CaIn2Te3S (C2) by DFT (PBEsol) (remark: doubtful: the cell and its end members may not have kept one structure) → energy relative to the composition-weighted average of CaIn2Te4 and CaIn2S4 in their I422 forms 31.72 meV/atom